Computed values

Formula, Symmetry, Case, Theory, Remark, Result
GeSi7, "P21/m, monoclinic", "Sb_Si center (site 4 of 7), 1 in 28", DFT-r2SCAN, -, "lattice constant a 6.732 Å; b 3.895 Å; unit cell dimension c 12.85 Å; doped-site bond distance d_avg, averaged over the 4 nearest neighbours 2.569 Å; per-atom volume change ΔV/V_0 1.549 %"
C54 TiSi2, -, "(010) surface, 8.3 Å film", DFT-PBEsol, -, electronic DOS in a window of about ±0.2 eV centered on the Fermi energy 0.545 states/eV per atom
SiP, -, "As substituting for P (site 2 of 3) in a sheet, 1 in 18", DFT-r2SCAN, doubtful: it includes the strain energy of another functional's geometry, substitution energy 0.14 eV
TaN, P63/mmc, "O substituting for N, 1 in 18", DFT-r2SCAN, -, substitution energy -0.56 eV